DFT results

1. tetragonal Pd₂AgCu₅ [I4/mmm], Va_{Pd}× defect, 32-atom supercell, referenced to the pure elements: PBEsol E_f 1.79 eV
2. Sn5S4Se6 [P3m1], neutral Se vacancy (site 2 of 6), 45-atom cell, from the pure elements: r2SCAN+rVV10 E_f 1.57 eV
3. orthorhombic Nb₂WVS₈ [Pmm2], neutral vanadium on the Nb site (site 2 of 2), 24-atom supercell, referenced to the pure elements: r2SCAN (remark: doubtful: it includes the strain energy of another functional's geometry) E_f 0.13 eV
4. monoclinic Ir₃Ni₅Si₈ [Cm], Va_{Ir}× defect (6-fold site), 32-atom supercell, referenced to the pure elements: LDA (remark: doubtful: it includes the strain energy of another functional's geometry) E_f 2.58 eV
5. orthorhombic In₄P₃Sb [Pmm2], In_{Sb}× defect, 32-atom supercell, referenced to the pure elements: PET-OMat-S (machine-learned potential) E_f 1.22 eV
6. monoclinic KTaS₅ [P2₁/c], Sᵢ× defect, 56-atom supercell, referenced to the pure elements: r2SCAN E_f 0.67 eV
7. monoclinic Ga₃Al₂N₂As₃ [Cm], Asᵢ× defect, 40-atom supercell, referenced to the pure elements: r2SCAN E_f 2.33 eV
8. tetragonal CrGeO₄ [I4₁md], Va_{Ge}× defect, 36-atom supercell, referenced to the pure elements: HSE06 (remark: doubtful: it includes the strain energy of another functional's geometry) E_f 10.42 eV
9. Ga8Te2Se3S3 [P1], neutral Te vacancy (site 2 of 2), 32-atom cell, from the pure elements: vdW-DF-C09 (remark: doubtful: it includes the strain energy of another functional's geometry) E_f 1.37 eV
10. Ir3Al4 [R-3m], neutral Al vacancy (11-fold site), 28-atom cell, Al-rich: PBEsol E_f 3.83 eV
11. tetragonal V₃Pd₂ [I4/mmm], Oᵢ× defect, 25-atom supercell, referenced to the pure elements: HSE06 (remark: doubtful: it includes the strain energy of another functional's geometry) E_f -0.20 eV
12. monoclinic Mn₂SCl₂ [C2/m], Cl_{S}× defect, 30-atom supercell, referenced to the pure elements: PET-OMat-S (machine-learned potential) (remark: doubtful: it includes the strain energy of another functional's geometry) E_f -0.14 eV